Q: What does a collision-limit estimate on ωB97M-V//PBE0-D3(BJ) give for the gas-phase reaction [In(NEt2)3]2 → 2 In(NEt2)3 (remark: not checked against measurements)?
A: The log10(k∞,max/s⁻¹) at 200 °C is 2.3, the log10(k∞,max/s⁻¹) at 300 °C is 5.7 and the log10(k∞,max/s⁻¹) at 400 °C is 8.1.

Q: What does a collision-limit estimate on CCSD(T)//PBE0-D3(BJ) give for the gas-phase reaction [Sc(OMe)3]2 → 2 Sc(OMe)3 (remark: not checked against measurements)?
A: The log10(k∞,max/s⁻¹) at 200 °C is -10.2, the log10(k∞,max/s⁻¹) at 300 °C is -4.8 and the log10(k∞,max/s⁻¹) at 400 °C is -1.0.

Task: estimate the a collision-limit estimate on ωB97M-V//PBE0-D3(BJ) result for the gas-phase reaction HfCl4(NH3) → HfCl4 + NH3 (remark: not checked against measurements).
Answer: log10(k∞,max/s⁻¹) at 200 °C 6.4, log10(k∞,max/s⁻¹) at 300 °C 8.2 and log10(k∞,max/s⁻¹) at 400 °C 9.4

Q: What does a collision-limit estimate on r²SCAN-D4//PBE0-D3(BJ) give for the gas-phase reaction MgCp(hmds) → MgCp + hmds (hmds: bis(trimethylsilyl)amido) (remark: not checked against measurements)?
A: The log10(k∞,max/s⁻¹) at 200 °C is -21.9, the log10(k∞,max/s⁻¹) at 300 °C is -14.6 and the log10(k∞,max/s⁻¹) at 400 °C is -9.6.

Q: What does a collision-limit estimate on ωB97M-V//PBE0-D3(BJ) give for the gas-phase reaction AlMeCl2(CO) → AlMeCl2 + CO (remark: not checked against measurements; at the collision or kT/h limit)?
A: The log10(k∞,max/s⁻¹) at 200 °C is 13.0 and the log10(k∞,max/s⁻¹) at 300 °C is 13.1.

Task: estimate the a collision-limit estimate on PBE0-D3(BJ) result for the gas-phase reaction Ru(mmp)2 → Ru(mmp) + mmp (mmp: 1-methoxy-2-methyl-2-propoxo) (remark: not checked against measurements).
Answer: log10(k∞,max/s⁻¹) at 200 °C -24.4, log10(k∞,max/s⁻¹) at 300 °C -16.3 and log10(k∞,max/s⁻¹) at 400 °C -10.6

Task: estimate the a collision-limit estimate on r²SCAN-D4//PBE0-D3(BJ) result for the gas-phase reaction SnMe2(NMe2)2 → SnMe(NMe2)2 + Me (remark: not checked against measurements).
Answer: log10(k∞,max/s⁻¹) at 200 °C -6.8, log10(k∞,max/s⁻¹) at 300 °C -2.4 and log10(k∞,max/s⁻¹) at 400 °C 0.7

Q: What does a collision-limit estimate on PBE0-D3(BJ) give for the gas-phase reaction Sb(NHtBu)3 → Sb(NHtBu)2 + NHtBu (remark: not checked against measurements)?
A: The log10(k∞,max/s⁻¹) at 200 °C is -6.5, the log10(k∞,max/s⁻¹) at 300 °C is -1.7 and the log10(k∞,max/s⁻¹) at 400 °C is 1.7.

Task: estimate the a collision-limit estimate on PBE0-D3(BJ) result for the gas-phase reaction W(NtBu)2(OtBu)2 → W(NtBu)2(OtBu) + OtBu (remark: not checked against measurements).
Answer: log10(k∞,max/s⁻¹) at 200 °C -25.0, log10(k∞,max/s⁻¹) at 300 °C -16.8 and log10(k∞,max/s⁻¹) at 400 °C -11.1

Task: estimate the a collision-limit estimate on CCSD(T)//PBE0-D3(BJ) result for the gas-phase reaction PFCl2 → PCl2 + F (remark: not checked against measurements).
Answer: log10(k∞,max/s⁻¹) at 200 °C -36.0, log10(k∞,max/s⁻¹) at 300 °C -26.8 and log10(k∞,max/s⁻¹) at 400 °C -20.3

Q: What does a collision-limit estimate on CCSD(T)//PBE0-D3(BJ) give for the gas-phase reaction GaMe3 → GaMe2 + Me (remark: not checked against measurements)?
A: The log10(k∞,max/s⁻¹) at 200 °C is -17.0, the log10(k∞,max/s⁻¹) at 300 °C is -10.8 and the log10(k∞,max/s⁻¹) at 400 °C is -6.5.

Q: What does a collision-limit estimate on r²SCAN-D4//PBE0-D3(BJ) give for the gas-phase reaction AsH2(NiPr2) → AsH2 + NiPr2 (remark: not checked against measurements)?
A: The log10(k∞,max/s⁻¹) at 200 °C is -1.5, the log10(k∞,max/s⁻¹) at 300 °C is 2.1 and the log10(k∞,max/s⁻¹) at 400 °C is 4.5.

Task: estimate the a collision-limit estimate on ωB97M-V//PBE0-D3(BJ) result for the gas-phase reaction Hf(MeCp)H3 → Hf(MeCp)H2 + H (remark: not checked against measurements).
Answer: log10(k∞,max/s⁻¹) at 200 °C -19.5, log10(k∞,max/s⁻¹) at 300 °C -13.1 and log10(k∞,max/s⁻¹) at 400 °C -8.5

Q: What does a collision-limit estimate on PBE0-D3(BJ) give for the gas-phase reaction Pt(MeCp)Me3 → Pt(MeCp)Me2 + Me (remark: not checked against measurements)?
A: The log10(k∞,max/s⁻¹) at 200 °C is -4.2, the log10(k∞,max/s⁻¹) at 300 °C is -0.2 and the log10(k∞,max/s⁻¹) at 400 °C is 2.7.

Q: What does a collision-limit estimate on ωB97M(2)//PBE0-D3(BJ) give for the gas-phase reaction InH3(NMe3) → InH3 + NMe3 (remark: not checked against measurements)?
A: The log10(k∞,max/s⁻¹) at 200 °C is 6.8, the log10(k∞,max/s⁻¹) at 300 °C is 8.6 and the log10(k∞,max/s⁻¹) at 400 °C is 9.8.

Q: What does a collision-limit estimate on CCSD(T)//PBE0-D3(BJ) give for the gas-phase reaction Si(CH2Ph)(OMe)3 → Si(OMe)3 + CH2Ph (remark: not checked against measurements)?
A: The log10(k∞,max/s⁻¹) at 200 °C is -19.3, the log10(k∞,max/s⁻¹) at 300 °C is -12.4 and the log10(k∞,max/s⁻¹) at 400 °C is -7.5.

Q: What does a collision-limit estimate on ωB97M-V//PBE0-D3(BJ) give for the gas-phase reaction TeH(NHtBu) → TeH + NHtBu (remark: not checked against measurements; spin-orbit coupling is treated only roughly)?
A: The log10(k∞,max/s⁻¹) at 200 °C is -2.8, the log10(k∞,max/s⁻¹) at 300 °C is 0.8 and the log10(k∞,max/s⁻¹) at 400 °C is 3.4.

Task: estimate the a collision-limit estimate on r²SCAN-D4//PBE0-D3(BJ) result for the gas-phase reaction Ga(iPr-amd)3 → Ga(iPr-amd)2 + iPr-amd (iPr-amd: N,N'-diisopropylacetamidinato) (remark: not checked against measurements).
Answer: log10(k∞,max/s⁻¹) at 200 °C -13.8, log10(k∞,max/s⁻¹) at 300 °C -7.5 and log10(k∞,max/s⁻¹) at 400 °C -3.1

Q: What does a collision-limit estimate on r²SCAN-D4//PBE0-D3(BJ) give for the gas-phase reaction SiF3(acac) → SiF3 + acac (acac: acetylacetonato) (remark: not checked against measurements)?
A: The log10(k∞,max/s⁻¹) at 200 °C is -28.5, the log10(k∞,max/s⁻¹) at 300 °C is -19.9 and the log10(k∞,max/s⁻¹) at 400 °C is -13.8.

Q: What does a collision-limit estimate on r²SCAN-D4//PBE0-D3(BJ) give for the gas-phase reaction TaH5 → TaH4 + H (remark: not checked against measurements)?
A: The log10(k∞,max/s⁻¹) at 200 °C is -13.1, the log10(k∞,max/s⁻¹) at 300 °C is -8.0 and the log10(k∞,max/s⁻¹) at 400 °C is -4.4.

Task: estimate the a collision-limit estimate on CCSD(T)//PBE0-D3(BJ) result for the gas-phase reaction ReCp(CO)2(CNMe) → ReCp(CO)(CNMe) + CO (CNMe: methyl isocyanide) (remark: not checked against measurements; a ground state's spin is unsure).
Answer: log10(k∞,max/s⁻¹) at 200 °C -13.2, log10(k∞,max/s⁻¹) at 300 °C -7.8 and log10(k∞,max/s⁻¹) at 400 °C -4.0

Q: What does a collision-limit estimate on ωB97M-V//PBE0-D3(BJ) give for the gas-phase reaction [NiCl2]2 → 2 NiCl2 (remark: not checked against measurements; spin-contaminated; a ground state's spin is unsure)?
A: The log10(k∞,max/s⁻¹) at 200 °C is 2.8, the log10(k∞,max/s⁻¹) at 300 °C is 5.3 and the log10(k∞,max/s⁻¹) at 400 °C is 7.1.

Q: What does a collision-limit estimate on PBE0-D3(BJ) give for the gas-phase reaction Ge(hfac)2 → Ge(hfac) + hfac (hfac: hexafluoroacetylacetonato) (remark: not checked against measurements)?
A: The log10(k∞,max/s⁻¹) at 200 °C is -13.2, the log10(k∞,max/s⁻¹) at 300 °C is -7.2 and the log10(k∞,max/s⁻¹) at 400 °C is -3.0.

Task: estimate the a collision-limit estimate on r²SCAN-D4//PBE0-D3(BJ) result for the gas-phase reaction GeH3(CF3) → GeH3 + CF3 (remark: not checked against measurements).
Answer: log10(k∞,max/s⁻¹) at 200 °C -13.8, log10(k∞,max/s⁻¹) at 300 °C -8.2 and log10(k∞,max/s⁻¹) at 400 °C -4.3